Calculated properties

tetragonal K$_{4}$Li$_{2}$Y$_{3}$H$_{11}$ [I4mm] by GGA-PBE -> net spin moment 0.0 Bohr magnetons per atom
hexagonal TiOF$_{2}$ [P$\bar{6}$m2] by r²SCAN -> formation energy from the elements -3.5 eV per atom